Simulation summary

Compound & Space group & Case & observed & Functional & Remark & Result \\
\hline
galena (PbS) & - & (001)-oriented surface, 11.8 Å thick film & PbS (Fm-3m): electron affinity = 4.6 eV (300 K) & PBE & - & E$_{vac}$ − E$_{CBM}$ 3.11 eV \\
orthorhombic InCl (indium chloride) & Cmcm & (001)-oriented surface, 9.0 Å thick film & - & HSE06@PBE & - & E$_{vac}$ − E$_{VBM}$ 5.64 eV \\
intermetallic W$_2$Mo & - & (001)-oriented slab, approx. thickness 14 Å, Ru instead of the outermost W & - & PBE & - & mean density of states in a window of roughly ±0.2 eV centred on E$_F$ 0.768 states/eV per atom \\
orthorhombic AgAuO (silver gold oxide) & Cmme & - & - & HSE06@PBE & - & calculated width of the largest electronic gap close to E$_F$ 1.597 eV; calculated E$_{LUMO}$ − E$_{HOMO}$ 1.597 eV \\
rhombohedral AsGaILi (11$\bar{2}$0) surface & R3m & 12.4 Å thick film & - & PBE+D3 & - & calculated smallest direct gap 1.085 eV \\
α-cristobalite SiO2 & P41212 & (100) surface, 10.1 Å film & SiO2 (amorphous): electron affinity = 0.9 eV (300 K, approximate) & PW91 & - & E$_{vac}$ − E$_{CBM}$ 5.25 eV \\
tetragonal Co$_2$HfSi$_2$ (cobalt hafnium silicide) & I4/mmm & (100)-oriented surface, 3.7 Å thick film & - & MACE-MPA-0 (machine-learned potential) & - & surface energy per unit area 2.35 J/m2 \\
orthorhombic PtSi (001) surface & - & 5.9 Å thick film & - & r²SCAN & - & mean density of states in a window of roughly ±0.2 eV centred on E$_F$ 0.495 states/eV per atom \\
rutile SnO2 & P42/mnm & (001) surface, 8.0 Å film & SnO2 (P42/mnm): ionisation energy = 7.9 eV & LDA & - & E$_{vac}$ − E$_{VBM}$ 6.56 eV \\
tetragonal Ti$_2$NbN$_3$ (titanium niobium nitride) & I4/mmm & (001)-oriented surface, 19.2 Å thick film & - & PBEsol & - & mean density of states in a window of roughly ±0.2 eV centred on E$_F$ 0.428 states/eV per atom \\
tetragonal KFeF$_3$ (potassium iron fluoride) & I4/mcm & neutral interstitial O, vs. pure elements, 30 atoms/cell & - & r²SCAN & doubtful: it includes the strain energy of another functional's geometry & formation energy -2.82 eV \\
Mo2S3Se & P3m1 & As substituting for S (site 3 of 3), 1 in 12 & - & PBE+D3(BJ) & - & lattice parameter a 3.197 Å; cell parameter along the c axis 12.03 Å; mean dopant–neighbour distance over the 3 closest atoms 2.529 Å; ΔV/V (per-atom volumes) -0.429 % \\
trigonal ordered In$_{0.75}$Ga$_{0.25}$S & P3m1 & substitutional Al impurity at the In site (site 3 of 3), sublattice concentration 1/12 & - & revPBE+D3(BJ) & - & calculated width of the largest electronic gap close to E$_F$ 1.106 eV; calculated E$_{LUMO}$ − E$_{HOMO}$ 1.106 eV \\
rhombohedral K$_4$HgP$_2$ (potassium mercury phosphide) & R$\bar{3}$m & substitutional Na impurity at the K site (10-fold site), sublattice concentration 1/16 & - & r²SCAN & - & ΔE$_{sub}$ 0.27 eV \\
perovskite CMgNi$_3$ & - & neutral C vacancy, vs. pure elements, 35 atoms/cell & - & PET-OMat-S (machine-learned potential) & - & formation energy -0.24 eV \\
monoclinic intermetallic Li$_2$ScAg$_2$ (110) surface & C2/m & 10.4 Å thick film & - & PBE & doubtful: it includes the strain energy of another functional's geometry & surface energy per unit area 0.89 J/m2 \\